First-principles data

compound  symmetry  system  theory  remark  result
4H-silicon carbide  P6₃mc  Co-on-C substitution (CoC), 4H polytype, quasi-cubic (k) C site, charge -1, Co relaxed off the site, like an interstitial beside a vacancy, no free-carrier scattering, averaged over directions  r²SCAN + T-matrix and Boltzmann transport  this method missed its lab check on dopants that give free carriers; the defect's scattering is probably a little low  phonon thermal conductivity at 300 K and a defect density of 1 × 10¹⁷ cm⁻³ 426 W m-1 K-1; lattice thermal conductivity at 300 K for a defect concentration of 1 × 10¹⁸ cm⁻³ 404 W m-1 K-1; phononic thermal conductivity at 300 K with 1 × 10¹⁹ defects per cubic centimetre 302 W m-1 K-1; lattice thermal conductivity (LTC) with 1 × 10^20 defects/cm^3 at T = 300 K 147 W m-1 K-1
zinc-blende gallium arsenide  -  Hf-on-Ga substitution (HfGa), charge +1, no free-carrier scattering, 1e20 defects/cm³  HSE06 (partly with r²SCAN force constants) + T-matrix and Boltzmann transport  the same calculation in r2SCAN missed its lab check on dopants that give free carriers; from a small supercell, whose images affect the defect strongly  κ_lat at 300 K with the defects modeled as pure mass disorder 29.0 W m-1 K-1
zinc-blende gallium phosphide  -  Mo-on-Ga substitution (MoGa), charge +1, 2 unpaired electrons, no free-carrier scattering, 1e20 defects/cm³  PBEsol (partly with r²SCAN force constants) + T-matrix and Boltzmann transport  the same calculation in r2SCAN missed its lab check on dopants that give free carriers; the defect's scattering is probably a little low; leaves out scattering by the defect's spin or reorientation; from a small supercell, whose images affect the defect strongly  lattice thermal conductivity κ_L at 300 K including only the force-constant perturbation of the defect 57.5 W m-1 K-1
BN  F-43m  interstitial Mg, charge +2, no free-carrier scattering, 1e20 defects/cm³  PBEsol (partly with r²SCAN force constants) + T-matrix and Boltzmann transport  the same calculation in r2SCAN missed its lab check on dopants that give free carriers; the defect's scattering is probably a little low; from a small supercell, whose images affect the defect strongly  κ_ph at 300 K for a 20 nm phonon-boundary scattering length 49.6 W m-1 K-1; κ_ph at 300 K for a 100 nm phonon-boundary scattering length 103 W m-1 K-1; κ_ph at 300 K for a 1000 nm phonon-boundary scattering length 169 W m-1 K-1
diamond cubic silicon  Fd3̄m  substitutional Bi dopant (BiSi), charge +1, no free-carrier scattering, 1e20 defects/cm³  HSE06 (partly with r²SCAN force constants) + T-matrix and Boltzmann transport  the same calculation in r2SCAN missed its lab check on dopants that give free carriers; from a small supercell, whose images affect the defect strongly  κ_lat at 300 K with the defects modeled as pure mass disorder 59.7 W m-1 K-1; lattice thermal conductivity κ_L at 300 K including only the force-constant perturbation of the defect 145 W m-1 K-1
wurtzite aluminum nitride  -  O-on-N substitution (ON), charge +1, no free-carrier scattering, 1e20 defects/cm³  HSE06 (partly with r²SCAN force constants) + T-matrix and Boltzmann transport  the same calculation in r2SCAN missed its lab check on dopants that give free carriers; the defect's scattering is probably a little low  κ_lat perpendicular to c at 300 K 304 W m-1 K-1; lattice contribution to the thermal conductivity in the c direction at 300 K 274 W m-1 K-1
rock-salt magnesium oxide  -  Gd-on-Mg substitution (GdMg), charge +1, no free-carrier scattering, 1e20 defects/cm³  r²SCAN + T-matrix and Boltzmann transport  this method missed its lab check on dopants that give free carriers; the defect's scattering is probably a little low  lattice thermal conductivity κ_L at 300 K including only the force-constant perturbation of the defect 43.3 W m-1 K-1
ZnInGaO4  R3m  Ta on In's site, ordered model, charge +2, no free-carrier scattering, 1e20 defects/cm³, averaged over directions  HSE06 (partly with r²SCAN force constants) + T-matrix and Boltzmann transport  the same calculation in r2SCAN missed its lab check on dopants that give free carriers; the defect's scattering is probably a little low; the real, disordered material conducts heat much less well  κ_ph at 300 K for a 20 nm phonon-boundary scattering length 5.02 W m-1 K-1; κ_ph at 300 K for a 100 nm phonon-boundary scattering length 8.41 W m-1 K-1; κ_ph at 300 K for a 1000 nm phonon-boundary scattering length 13.9 W m-1 K-1
β-silicon nitride  -  Cr-on-Si substitution (CrSi), neutral, 2 unpaired electrons, averaged over directions  HSE06 (partly with r²SCAN force constants) + T-matrix and Boltzmann transport  the same calculation in r2SCAN missed its lab check; leaves out scattering by the defect's spin or reorientation; this method makes the pure crystal's conductivity far too high  phonon thermal conductivity at 300 K and a defect density of 1 × 10¹⁷ cm⁻³ 204 W m-1 K-1; lattice thermal conductivity at 300 K for a defect concentration of 1 × 10¹⁸ cm⁻³ 201 W m-1 K-1; phononic thermal conductivity at 300 K with 1 × 10¹⁹ defects per cubic centimetre 179 W m-1 K-1; lattice thermal conductivity (LTC) with 1 × 10^20 defects/cm^3 at T = 300 K 108 W m-1 K-1; phonon thermal conductivity at 300 K and a defect density of 1 × 10²¹ cm⁻³ 45.3 W m-1 K-1
α-Al2O3  R-3c  Co on Al's site, charge -1, 3 unpaired electrons, no free-carrier scattering, 1e20 defects/cm³  HSE06 (partly with r²SCAN force constants) + T-matrix and Boltzmann transport  the same calculation in r2SCAN missed its lab check on dopants that give free carriers; the defect's scattering is probably a little low; leaves out scattering by the defect's spin or reorientation  κ_lat perpendicular to c at 300 K 31.2 W m-1 K-1; lattice contribution to the thermal conductivity in the c direction at 300 K 32.0 W m-1 K-1
wurtzite GaN  P63mc  interstitial Al, charge +3, no free-carrier scattering, 1e20 defects/cm³  PBEsol (partly with r²SCAN force constants) + T-matrix and Boltzmann transport  the same calculation in r2SCAN missed its lab check on dopants that give free carriers; the defect's scattering is probably a little low  κ_lat perpendicular to c at 300 K 73.7 W m-1 K-1; lattice contribution to the thermal conductivity in the c direction at 300 K 71.0 W m-1 K-1
zinc-blende Ge₀.₅Si₀.₅  -  Li in an interstitial position (Liᵢ), ordered model, charge +1, no free-carrier scattering  PBEsol (partly with r²SCAN force constants) + T-matrix and Boltzmann transport  the same calculation in r2SCAN missed its lab check on dopants that give free carriers; the real, disordered material conducts heat much less well  phonon thermal conductivity at 300 K and a defect density of 1 × 10¹⁷ cm⁻³ 109 W m-1 K-1; lattice thermal conductivity at 300 K for a defect concentration of 1 × 10¹⁸ cm⁻³ 109 W m-1 K-1; phononic thermal conductivity at 300 K with 1 × 10¹⁹ defects per cubic centimetre 106 W m-1 K-1; lattice thermal conductivity (LTC) with 1 × 10^20 defects/cm^3 at T = 300 K 91.4 W m-1 K-1; phonon thermal conductivity at 300 K and a defect density of 1 × 10²¹ cm⁻³ 55.8 W m-1 K-1